When Zn3AuRh2Zr3 [P-62m] is calculated with DFT (r2SCAN), the bulk resistivity times mean free path along the axis where the product is largest is 22.9 ×10⁻¹⁶ Ω m².
When CaFe2O2(PO4)2 [Fddd] is calculated with r²SCAN+U, the bulk resistivity times mean free path along the axis where the product is largest is 748 ×10⁻¹⁶ Ω m² and the spin polarization of the current is 100 %.
We ran DFT (r2SCAN) on HfZr3Pd4 [Pm] and found that its bulk resistivity times mean free path along the axis where the product is largest is 21.0 ×10⁻¹⁶ Ω m².
When Au2PtMg6 [P-62m] is calculated with DFT (r2SCAN), the bulk resistivity times mean free path along the axis where the product is largest is 14.1 ×10⁻¹⁶ Ω m².
We ran DFT (r2SCAN) on Fe11VLa [Imm2] and found that its bulk resistivity times mean free path along the axis where the product is largest is 24.9 ×10⁻¹⁶ Ω m² and its spin polarization of the current is 57 %.
We ran r²SCAN+rVV10 on IrNi2Te6 [C2/m] and found that its bulk resistivity times mean free path along the axis where the product is largest is 38.5 ×10⁻¹⁶ Ω m².
When ZnAg5Sr6 [Cmmm] is calculated with DFT (r2SCAN), the bulk resistivity times mean free path along the axis where the product is largest is 13.8 ×10⁻¹⁶ Ω m².
When Mg3RuAg2In3 [P-62m] is calculated with DFT (r2SCAN), the bulk resistivity times mean free path along the axis where the product is largest is 22.2 ×10⁻¹⁶ Ω m².
We ran DFT (r2SCAN) on CrB-type PtNd and found that its bulk resistivity times mean free path along the axis where the product is largest is 19.0 ×10⁻¹⁶ Ω m².
We ran DFT (r2SCAN) on AlMo2V3 [P4/mmm] and found that its bulk resistivity times mean free path along the axis where the product is largest is 31.0 ×10⁻¹⁶ Ω m².
When Ag3Rh2Mg3 [P-62m] is calculated with DFT (r2SCAN), the bulk resistivity times mean free path along the axis where the product is largest is 17.4 ×10⁻¹⁶ Ω m².
When CuAgGa [C2/m] is calculated with DFT (r2SCAN), the bulk resistivity times mean free path along the axis where the product is largest is 12.8 ×10⁻¹⁶ Ω m².
We ran DFT (r2SCAN) on InAgSe2 [R-3m] and found that its bulk resistivity times mean free path along the axis where the product is largest is 122 ×10⁻¹⁶ Ω m².
When Al24Pt9Y4 [P-1] is calculated with DFT (r2SCAN), the bulk resistivity times mean free path along the axis where the product is largest is 68.7 ×10⁻¹⁶ Ω m².
We ran DFT (r2SCAN) on IrBaP [Cmce] and found that its bulk resistivity times mean free path along the axis where the product is largest is 79.5 ×10⁻¹⁶ Ω m².
We ran DFT (r2SCAN) on GaAg2Sr8 [Cm] and found that its bulk resistivity times mean free path along the axis where the product is largest is 76.1 ×10⁻¹⁶ Ω m² and its spin polarization of the current is 20 %.
When ZnNi2Sc [I4/mmm] is calculated with DFT (r2SCAN), the bulk resistivity times mean free path along the axis where the product is largest is 7.27 ×10⁻¹⁶ Ω m².
When LaNiCu11 [C2/m] is calculated with DFT (r2SCAN), the bulk resistivity times mean free path along the axis where the product is largest is 21.2 ×10⁻¹⁶ Ω m².
When Sr2AgAu3Ga4 [P-4m2] is calculated with DFT (r2SCAN), the bulk resistivity times mean free path along the axis where the product is largest is 35.7 ×10⁻¹⁶ Ω m².
When Ga2Zn2Cu7 [Imm2] is calculated with DFT (r2SCAN), the bulk resistivity times mean free path along the axis where the product is largest is 14.1 ×10⁻¹⁶ Ω m².
When Zn3Au2Cu2 [R-3m] is calculated with DFT (r2SCAN), the bulk resistivity times mean free path along the axis where the product is largest is 9.29 ×10⁻¹⁶ Ω m².
When Bi2Ir3S2 [C2/m] is calculated with DFT (r2SCAN), the bulk resistivity times mean free path along the axis where the product is largest is 37.6 ×10⁻¹⁶ Ω m².
When 6H perovskite Os2Ba3NaO9 is calculated with DFT (r2SCAN), the bulk resistivity times mean free path along the axis where the product is largest is 172 ×10⁻¹⁶ Ω m² and the spin polarization of the current is 100 %.
When FeMnCr6 [P4/mmm] is calculated with DFT (r2SCAN), the bulk resistivity times mean free path along the axis where the product is largest is 32.8 ×10⁻¹⁶ Ω m² and the spin polarization of the current is -96 %.
We ran DFT (r2SCAN) on Zn2MgCa2 [Cmmm] and found that its bulk resistivity times mean free path along the axis where the product is largest is 23.4 ×10⁻¹⁶ Ω m².
When AlZnAg [P3m1] is calculated with DFT (r2SCAN), the bulk resistivity times mean free path along the axis where the product is largest is 15.9 ×10⁻¹⁶ Ω m².
When Bi2CuPd5 [Pmma] is calculated with DFT (r2SCAN), the bulk resistivity times mean free path along the axis where the product is largest is 22.4 ×10⁻¹⁶ Ω m².
When GaRhNiLaSb [P4/nmm] is calculated with DFT (r2SCAN), the bulk resistivity times mean free path along the axis where the product is largest is 26.2 ×10⁻¹⁶ Ω m².
When Pt4MgCa2Si3 [P-4m2] is calculated with DFT (r2SCAN), the bulk resistivity times mean free path along the axis where the product is largest is 29.3 ×10⁻¹⁶ Ω m².
When In2PtZr6 [P-62m] is calculated with DFT (r2SCAN), the bulk resistivity times mean free path along the axis where the product is largest is 34.5 ×10⁻¹⁶ Ω m².
We ran DFT (r2SCAN) on IrRhMoNb [Pmmm] and found that its bulk resistivity times mean free path along the axis where the product is largest is 6.59 ×10⁻¹⁶ Ω m².
When MgHf3Co4 [R-3m] is calculated with DFT (r2SCAN), the bulk resistivity times mean free path along the axis where the product is largest is 17.6 ×10⁻¹⁶ Ω m² and the spin polarization of the current is 75 %.